DFT results

We ran ωB97X-D3(BJ) on gaseous RuCp(CO)2 (name: dicarbonyl(cyclopentadienyl)ruthenium) and found that its shortest Ru–C bond length (central atom to ligand) is 1.880 Å, its maximum Ru–C distance (central atom to ligand) is 2.279 Å, its C–Ru–C interatomic angle is 92 degrees, its narrowest C-Ru-Cp angle is 129 degrees and its largest C–Ru–cyclopentadienyl angle is 130 degrees.
We ran r2SCAN-D4//ωB97X-D3(BJ) on gaseous CF2CFCF2 (name: pentafluoroallyl radical) (remark: this method's mean absolute error is over its lab check's limit) and found that its adiabatic electron affinity EA_ad is 1.18 eV.
We ran B3LYP-D4/C-PCM with no outer waters on the aqueous [Mg(HPO4)(H2O)5] complex (octahedral, singlet, ligand bound by 1 phosphoryl O, protonated at phosphoryl O; ligand, in any protonation state: phosphate) and found that its largest harmonic wavenumber is 3842 cm-1.
When EtSH adsorbed on hydroxylated wurtzite ZnO(0001), with 5.6 bridging OH per nm² (coverage 0.92 per nm², intact) is calculated with r2SCAN+rVV10 (remark: the slab has an unscreened polarization field; at best metastable, as a reacted form is lower in r2SCAN+rVV10; a bond of the surface opens), the deformation energy of the surface is 0.64 eV, the adsorbate deformation energy is 0.06 eV, the interaction energy between the distorted adsorbate and distorted surface is -1.40 eV and the ΔEc,nl on adsorption (nonlocal dispersion term) is -0.33 eV.
We ran r2SCAN ΔSCF on r2SCAN+rVV10 geometries on a Cl atom (bonded to Al of the surface) of reacted SiMeCl3 (split into CH3Cl2Si (on Al and O) and Cl (on Al)) on clean α-Al2O3(0001) surface (coverage 0.73 per nm²) (remark: its lab check passed, but had no case like this; other products may be lower) and found that its Cl 2p3/2 XPS binding energy referred to the vacuum level of the surface before adsorption and calibrated to a single measured peak is 203.01 eV.
We ran ωB97M-V//ωB97X-D3(BJ) on the reaction RhOCl(g) + e⁻ → RhCl(g) + O⁻(g) (remark: not checked against measurements; unsure, as CCSD(T) disagrees) and found that its thermodynamic threshold (T = 0 K) is 2.06 eV.
We ran CCSD(T)//ωB97X-D3(BJ) on the gas-phase dissociative ionization e⁻ + dmap → CH2NMe2 + MeCHO⁺ + 2 e⁻ (parent molecule: 1-dimethylamino-2-propoxyl radical) (remark: not checked against measurements) and found that its thermodynamic threshold (T = 0 K) is 10.15 eV.
When Ru(acac)2(CO)2 adsorbed on Ru(0001) precovered with 12.6 Si per nm² (1.59 nm² cell, acac: acetylacetonate) is calculated with rev-vdW-DF2 (remark: this method missed its lab check on clean surfaces; the surface itself rearranges; an adsorbed state may be short-lived; the layer has a lower arrangement that the search missed; the search may have missed a lower arrangement of the layer; it binds differently on the clean surface), the ΔΔE_ads vs. clean surface (positive = weaker binding) is 2.15 eV.
When an O atom (neighbours Ga at 1.85 Å (which has 4 O), Zn at 1.96 Å (4 O), In at 2.07 Å (4 O); 3.66 Å from the defect) at an O vacancy holding one H (charge 0; as H on metal; the missing O was bonded to 3 In; nearest metals In at 2.0 Å, In at 2.3 Å, In at 2.5 Å, In at 3.0 Å and In at 3.5 Å) in amorphous 3:2:1 indium-gallium-zinc oxide is calculated with r2SCAN (remark: not checked against measurements; a learned potential made the glass; it may ionize in a larger cell; this form is never the stable one in HSE06), the isotropic component of the ¹⁷O hyperfine tensor is -66.6 MHz, the oxygen-17 principal hyperfine parameter A of smallest magnitude is -54.4 MHz, the intermediate-magnitude ¹⁷O A-tensor principal component is -54.7 MHz and the largest-magnitude principal component of the oxygen-17 hyperfine interaction is -90.6 MHz.
We ran rev-vdW-DF2 on an isolated W adatom on the bare AlN(10-10) surface (remark: the same calculation in r2SCAN+rVV10 missed its lab check on metal adatoms) and found that its atomic adsorption energy with respect to the isolated atom (negative means binding) is -3.748 eV.
When the Cu adatom on Al-terminated D513 Cu2Al3(0001) (top atoms shifted to the lowest form found in the cut's own cell) is calculated with r2SCAN (remark: not checked against measurements; this form of the face wouldn't be stable in equilibrium), the Vineyard prefactor is 13 THz and the magnitude of the transition-state imaginary frequency ν‡ is 2.0 THz.
When the gas-phase dissociative electron attachment e⁻ + NMe2Pr → CH2NMe2 + C2H5⁻ (parent molecule: N,N-dimethylpropylamine) is calculated with PBE0-D3(BJ)//ωB97X-D3(BJ) (remark: not checked against measurements), the thermodynamic threshold (T = 0 K) is 3.58 eV.
When phosphorus on the silicon site paired with oxygen on the carbon site in 4H-carborundum (4H polytype, charge +1, on the Si site with 4 C at 1.88 to 1.89 Å and the C site with 4 Si at 1.88 to 1.90 Å) is calculated with r2SCAN, the average Bader charge of 3 Si atoms 2.3 Å from the defect center is 2.80 e, the average Bader charge of 3 C atoms 2.6 Å from the defect center is -2.48 e, the Bader charge on a single C atom at 2.9 Å from the defect centre is -2.70 e, the Bader charge on a single C atom at 3.1 Å from the defect centre is -2.72 e, the average Bader charge of 2 Si atoms 3.3 Å from the defect center is 2.72 e and the average Bader charge of 2 C atoms 3.5 Å from the defect center is -2.74 e.
We ran CCSD(T)//ωB97X-D3(BJ) on the reaction NFCl2(g) + e⁻ → NFCl⁺(g) + Cl(g) + 2e⁻ (remark: not checked against measurements) and found that its thermodynamic threshold (T = 0 K) is 12.15 eV.
When InRhLi2 (No. 216) is calculated with r2SCAN + Boltzmann transport with electron-phonon scattering (remark: this method missed its lab check on Hall coefficients for a constant mean free path), the weak-field ordinary Hall coefficient at 295 K is 0.800 ×10⁻¹⁰ m³/C and the lattice-scattering-limited Hall mobility at 295 K is 9.8 cm²/(V s).
We ran scalar-relativistic PBE0 on an isolated system of one neutral cesium atom and one neutral thallium atom (lowest electronic state found, head-on collision, by centre-of-mass energy) (remark: not checked against measurements) and found that its apsis of the collision at 300 eV is 1.055 Å, its apsis of the collision at 1000 eV is 0.790 Å and its apsis of the collision at 3000 eV is 0.579 Å.